DFT results

Al2O3 covered by crystalline MoRu, interfacial oxygen 4.5 nm⁻² | r2SCAN (remark: a learned potential made the glass) | vacuum work function of the separated metal slab 5.123 eV | unrelaxed W_sep 1.705 J m-2
ZrO2 covered by Pb3Sn | r2SCAN (remark: a learned potential made the glass) | vacuum work function of the separated metal slab 3.945 eV | unrelaxed W_sep 0.296 J m-2
Al2O3 covered by Fe3Hf | r2SCAN (remark: a learned potential made the glass) | vacuum work function of the separated metal slab 3.622 eV | unrelaxed W_sep 3.062 J m-2
ZrO2 covered by crystalline HfZrC2, interfacial oxygen 2 nm⁻² | r2SCAN (remark: a learned potential made the glass) | vacuum work function of the separated metal slab 4.632 eV | unrelaxed W_sep 4.029 J m-2
ZrO2 covered by MgRu | r2SCAN (remark: a learned potential made the glass) | vacuum work function of the separated metal slab 3.337 eV | unrelaxed W_sep 2.128 J m-2
HfSiO4 covered by crystalline Al3Mo | r2SCAN (remark: a learned potential made the glass) | vacuum work function of the separated metal slab 4.301 eV | unrelaxed W_sep 1.120 J m-2
HfO2 covered by Mg3W | r2SCAN (remark: a learned potential made the glass) | vacuum work function of the separated metal slab 3.479 eV
HfO2 covered by crystalline W3MoN4, interfacial oxygen 2 nm⁻² | r2SCAN (remark: a learned potential made the glass) | vacuum work function of the separated metal slab 5.037 eV | unrelaxed W_sep 3.377 J m-2
Be3Pt on amorphous ZrO2 | r2SCAN (remark: a learned potential made the glass) | vacuum work function of the separated metal slab 4.042 eV | unrelaxed W_sep 3.410 J m-2
Al2O3 covered by crystalline V3ZrN4 | r2SCAN (remark: a learned potential made the glass) | vacuum work function of the separated metal slab 3.051 eV | unrelaxed W_sep 1.573 J m-2
largely disordered PbSr on amorphous ZrO2 with 7 O/nm² between them | r2SCAN (remark: a learned potential made the glass) | vacuum work function of the separated metal slab 3.592 eV
ZrO2 covered by largely disordered PdZr, interfacial oxygen 2 nm⁻² | r2SCAN (remark: a learned potential made the glass) | vacuum work function of the separated metal slab 3.624 eV | unrelaxed W_sep 3.740 J m-2
ZrO2 covered by crystalline Zr3WN4 | r2SCAN (remark: a learned potential made the glass) | vacuum work function of the separated metal slab 2.684 eV | unrelaxed W_sep 2.685 J m-2
AlSi on amorphous Al2O3 | r2SCAN (remark: a learned potential made the glass) | vacuum work function of the separated metal slab 4.231 eV | unrelaxed W_sep 2.043 J m-2
crystalline Pd3Ru on amorphous HfO2 with 2 O/nm² between them | r2SCAN (remark: a learned potential made the glass) | vacuum work function of the separated metal slab 5.765 eV | unrelaxed W_sep 1.833 J m-2
Al2O3 covered by AgAl | r2SCAN (remark: a learned potential made the glass) | vacuum work function of the separated metal slab 4.212 eV | unrelaxed W_sep 1.310 J m-2
ZrO2 covered by crystalline Ir3Ta, interfacial oxygen 2 nm⁻² | r2SCAN (remark: a learned potential made the glass) | vacuum work function of the separated metal slab 5.518 eV | unrelaxed W_sep 3.392 J m-2
Al2O3 covered by crystalline Pt3Au, interfacial oxygen 2 nm⁻² | r2SCAN (remark: a learned potential made the glass) | vacuum work function of the separated metal slab 5.952 eV | unrelaxed W_sep 1.177 J m-2
Al2O3 covered by crystalline Ti3Zr | r2SCAN (remark: a learned potential made the glass) | vacuum work function of the separated metal slab 3.766 eV | unrelaxed W_sep 3.750 J m-2
HfSiO4 covered by crystalline HfWN2, interfacial oxygen 4.5 nm⁻² | r2SCAN (remark: a learned potential made the glass) | vacuum work function of the separated metal slab 5.042 eV
HfO2 covered by crystalline ReRh, interfacial oxygen 2 nm⁻² | r2SCAN (remark: a learned potential made the glass) | vacuum work function of the separated metal slab 5.423 eV | unrelaxed W_sep 1.975 J m-2
crystalline MoTaN2 on amorphous HfO2 | r2SCAN (remark: a learned potential made the glass) | vacuum work function of the separated metal slab 4.850 eV | unrelaxed W_sep 1.692 J m-2
HfO2 covered by largely disordered HfLu, interfacial oxygen 7 nm⁻² | r2SCAN (remark: a learned potential made the glass) | vacuum work function of the separated metal slab 3.237 eV
ZrO2 covered by crystalline TaAlN2, interfacial oxygen 4.5 nm⁻² | r2SCAN (remark: a learned potential made the glass) | vacuum work function of the separated metal slab 5.699 eV
HfO2 covered by crystalline Nb3Al, interfacial oxygen 2 nm⁻² | r2SCAN (remark: a learned potential made the glass) | vacuum work function of the separated metal slab 4.463 eV | unrelaxed W_sep 2.825 J m-2
largely disordered Ta3Ba on amorphous Al2O3 with 7 O/nm² between them | r2SCAN (remark: a learned potential made the glass) | vacuum work function of the separated metal slab 2.621 eV
HfSiO4 covered by largely disordered IrLa, interfacial oxygen 2 nm⁻² | r2SCAN (remark: a learned potential made the glass) | vacuum work function of the separated metal slab 2.571 eV | unrelaxed W_sep 2.686 J m-2
Al2O3 covered by PbRh | r2SCAN (remark: a learned potential made the glass) | vacuum work function of the separated metal slab 3.969 eV | unrelaxed W_sep 0.221 J m-2
crystalline HfSc on amorphous Al2O3 with 7 O/nm² between them | r2SCAN (remark: a learned potential made the glass) | vacuum work function of the separated metal slab 3.483 eV | unrelaxed W_sep 2.768 J m-2
crystalline Cu on amorphous HfO2 with 7 O/nm² between them | r2SCAN (remark: a learned potential made the glass) | vacuum work function of the separated metal slab 5.403 eV | unrelaxed W_sep 2.594 J m-2
Al2O3 covered by OsZr | r2SCAN (remark: a learned potential made the glass) | vacuum work function of the separated metal slab 3.222 eV | unrelaxed W_sep 3.029 J m-2
crystalline RuW on amorphous HfO2 with 7 O/nm² between them | r2SCAN (remark: a learned potential made the glass) | vacuum work function of the separated metal slab 5.599 eV | unrelaxed W_sep 1.920 J m-2